First-principles data

Pd$_3$NiTe$_8$ (space group C2/m) by r²SCAN+rVV10 → unscreened Drude plasma energy 4.78 eV, lowest bare plasma energy over all polarisations 4.49 eV, lowest plasmon frequency 18.11 eV, Q$_{LSP}$ (−ε′/ε″) at 633 nm 0.98, solar absorptance of an opaque sample 27 %, T$_{lum}$ (film thickness 10 nm) 22 %
CuPt$_{14}$Ta (space group P4/mmm) by DFT-r2SCAN → unscreened Drude plasma energy 4.69 eV, lowest bare plasma energy over all polarisations 4.12 eV, Q$_{LSP}$ (−ε′/ε″) at 633 nm 0.49, solar absorptance of an opaque sample 27 %, T$_{lum}$ (film thickness 10 nm) 14 %, hyperbolic bandwidth 0.00 eV